DFT results

C5H5FIN [P21/m], at 3 GPa / r2SCAN+D3(BJ) / volume: 11 Å³/atom
Ni2CuSe6 [C2/m] / PBEsol / volume: 17 Å³/atom
ordered InSb0.5As0.5 [P-6m2], 2 GPa / PBEsol / volume: 25 Å³/atom
Cd2PbO4 (cadmium lead oxide) [Pbam] / PBEsol / volume: 13 Å³/atom
Y-Hf-Mn compound YHf4Mn5 [P4/mmm] / PBEsol / volume: 16 Å³/atom
ordered Rb0.8K0.2H [R-3m] / PBEsol / volume: 25 Å³/atom
CdZnSnO4 [Pmma], -1% uniaxial strain along [001] / PBEsol / volume: 13 Å³/atom
Ti2NiZn5 [I4/mmm], +1% biaxial strain in the (110) plane / HSE06 / volume: 14 Å³/atom